crystal, space group, theory, remark, energy of mixing from Y4Co3Ga and Y4Ni3Ga in the Pmm2 structure [meV/atom]
GaNiCo2Y4, Pmm2, HSE06, doubtful: it includes the strain energy of another functional's geometry, 139.8